DFT results

- In-Ga-Zn oxide (amorphous, 1:1:4 metal atomic ratio), O atom (bonded to 1 Ga and 3 Zn; 2.92 Å from the defect) at an O vacancy with one H 3.4 Å away (charge -1; as H on metal; the missing O was bonded to 1 Ga and 2 Zn; the metals nearest to the vacant site are Zn at 1.6 Å, Zn at 1.7 Å, Zn at 2.1 Å, Zn at 2.2 Å and Zn at 3.3 Å): r2SCAN (remark: such values missed their lab check; a learned potential made the glass; it may ionize in a larger cell; metals trap two of the electrons, and in HSE06 such forms are almost never as stable as charge +1; includes a lasting rearrangement of the glass) ¹⁷O QCC (C_Q) -2.55 MHz, asymmetry ηQ of the quadrupole coupling tensor 0.75
- non-crystalline ZrO2 layer over a non-crystalline Al2O3 underlayer, O atom (bonded to 3 Zr at 2.01 to 2.19 Å; 2.5 Å from the defect's centre; 0.7 Å into the amorphous ZrO2 from the interface) at an O vacancy (charge 0; 1.9 Å into the amorphous ZrO2 from the interface) in a stack: HSE06 ΔSCF (remark: atoms' shifts narrowly missed their lab check; one small model of the interface) O 1s BE shift vs. the same atom without the defect 0.01 eV
- otherwise clean Si(001)-2×1, reaction F* + H* → HF(g) (recombinative desorption) at facing atoms of two dimer rows (Ge-F and Ge-H), 2.36 nm² cell: rev-vdW-DF2//r2SCAN+rVV10 (remark: not checked against measurements; a state with two lone dangling bonds may have a lower, spin-polarized form) reaction energy to the separated products 0.95 eV, E_rxn, adsorbed final state, no desorption 0.66 eV, E_des of the gaseous product 0.29 eV
- titanium (space group P63/mmc), migration of the Ni interstitial: r2SCAN (remark: not checked against measurements; activation energies built on it missed their lab check) migration energy along [001] 0.06 eV
- the asymmetric 33.6° grain boundary (-2 -13 5)/(-3 -3 2) (Σ33) in L12 Zr3Al: r2SCAN (remark: a lower structure may exist; may depend on the cell's size) excess volume per unit interface area 0.21 Å, minimum Al-Al distance 2.57 Å, shortest Al-Zr contact 2.72 Å, minimum Zr-Zr distance 2.76 Å
- interstitial H near the interface of ZrO2/SiO2 on Si(001), 0.7 Å into the amorphous SiO2 from interface 2, the first interface of SiO2 with ZrO2, bonded to 1 O at charge +1, bonded to 1 Zr at charge -1, Fermi level at the VBM of Si, against H2 molecules: r2SCAN (remark: one site in one model; the H stays a proton, with its electrons on the stack's own atoms; not checked against measurements) E_form(q = 0) 2.07 eV
- antiferrodistortive strontium titanate, substitutional Ni on the Ti site (Ni_Ti), charge -1, spin 1/2, about C1 symmetry, nucleus: Ti with 6 O at 1.84 to 2.04 Å, 3.88 Å from the atom with the most spin, mean of 2 alike: PBEsol on HSE06 geometries (remark: not checked against measurements; some of the distortion may be the host's own) e²qQ/h of ⁴⁷Ti -15.2 MHz
- amorphous In-Ga mixed oxide with a molar In-to-Ga ratio of 1:2, O atom (bonded to 2 Ga; 3.40 Å from the defect) at an O vacancy holding one H (charge -1; as H on metal; the missing O was bonded to 3 Ga; nearest metals Ga at 1.9 Å, Ga at 2.2 Å, Ga at 2.5 Å, Ga at 2.5 Å and Ga at 2.9 Å): r2SCAN (remark: such values missed their lab check; a learned potential made the glass; metals trap two of the electrons, and in HSE06 such forms are almost never as stable as charge +1; includes a lasting rearrangement of the glass) ¹⁷O QCC (C_Q) -6.37 MHz, asymmetry ηQ of the quadrupole coupling tensor 0.12
- monoclinic hafnium oxide (space group P21/c), Lu-Sn pair (Lu_Hf–Sn_Hf), lowest-energy configuration for each charge state: HSE06 (remark: the supercell may bias an open shell's anisotropy; not checked against measurements) thermodynamic transition level ε(0/-1) relative to the valence band maximum at a hydrostatic volumetric strain of -1.5% 0.566 eV, thermodynamic transition level ε(0/-1) relative to the valence band maximum at a hydrostatic volumetric strain of +1.5% 0.613 eV, Fermi level above EV at which the stable charge state changes between 0 and -1, with -2% biaxial strain in the (001) plane 0.674 eV, Fermi level above EV at which the stable charge state changes between 0 and -1, with +2% biaxial strain in the (001) plane 0.575 eV, thermodynamic transition level ε(0/-1) relative to the valence band maximum, uniaxial stress along [100] giving -1% strain 0.639 eV, thermodynamic transition level ε(0/-1) relative to the valence band maximum, uniaxial stress along [100] giving +1% strain 0.525 eV
- unmodified nickel (111), ordered monolayer of the alcohol C4H10O (R-OH → RO* + ½ H2, R = butyl), surface density 5.5 molecules per nm², 2 in each cell: optB88-vdW on rev-vdW-DF2 geometries (remark: not checked against measurements) ΔE_rxn per molecule (vs uncoated surface + gas, negative if favourable) -0.88 eV
- In atom occupying an Ru site in amorphous Ru70Ta30, site-averaged: PBEsol on r2SCAN geometries (remark: not checked against measurements; a learned potential made the glass; only 2 sites gave a value; sites were chosen for an easy hop of the host's atom) vacancy binding energy, Eb, with a neighbouring Ru vacancy (positive if attractive) 0.72 eV, energy barrier for hopping into an adjacent Ru vacancy 0.15 eV
- cubic rocksalt (B1) Al0.75Sc0.25N with calcium and hafnium substituting 8.33% and 8.33% of the cations, respectively, stress-free, Al28Sc12Hf4Ca4N48 SQS supercell, one configuration: r2SCAN+rVV10 average effective coordination number of Hf 5.9, mean Hf bond length 2.171 Å, average effective coordination number of N 5.5, mean N bond length 2.116 Å
- amorphous In-Ga mixed oxide with a molar In-to-Ga ratio of 2:1, O atom (bonded to 4 In; 3.20 Å from the defect) at interstitial H (charge -1; as a hydroxyl; nearest metals In at 2.5 Å, Ga at 2.6 Å, In at 2.6 Å, In at 2.7 Å and In at 3.3 Å): r2SCAN (remark: such values missed their lab check; a learned potential made the glass; metals trap two of the electrons, and in HSE06 such forms are almost never as stable as charge +1) ¹⁷O QCC (C_Q) 4.44 MHz, asymmetry ηQ of the quadrupole coupling tensor 0.25
- HfSiO4 (space group I41/amd), P on Si's site next to Ti on Hf's site, charge -2, spin 1/2, about C1 symmetry, nucleus: O with 1 Si at 1.62 Å, 1 Ti at 2.05 Å and 1 Hf at 2.21 Å, 2.05 Å from the atom with the most spin: PBEsol on HSE06 geometries isotropic hyperfine parameter a for ¹⁷O 7.10 MHz, ¹⁷O anisotropic hfi parameter (A∥ − a)/2 -1.35 MHz, spin-up minus spin-down electron count in the atom's Voronoi cell 0.017 electrons
- complex of one oxygen vacancy and 2 fluorine atoms near the a-ZrO2/a-SiO2 interface, distance from interface 1 into the amorphous ZrO2: 1.2 Å: HISS (remark: one site in one model; the defect moves or rebonds away from this site; a lower structure may be missing; not checked against measurements) energy released on binding 2 free F atoms, for EF = E_VBM of amorphous ZrO2 2.13 eV, −ΔE for the capture of 2 free F atoms, EF at midgap of a-ZrO2 7.98 eV
- In-Ga-Zn oxide (amorphous, 5:1:6 metal atomic ratio), O atom (bonded to 4 Zn; 3.37 Å from the defect) at interstitial H (charge -1; as H on metal; nearest metals Zn at 1.6 Å, Zn at 1.7 Å, In at 3.1 Å, In at 3.4 Å and Zn at 3.4 Å): HSE06 on r2SCAN geometries (remark: such values missed their lab check; a learned potential made the glass; usually not the lowest form at this charge; includes a lasting rearrangement of the glass) ¹⁷O QCC (C_Q) 2.95 MHz